With HSE06@PBE, we obtain for Mo1 O6 W1 (space group P4mm, tetragonal) ((001)-plane biaxial strain: +1.5%, cell clamped out of plane) a computed direct gap E_g,dir of 1.750 eV.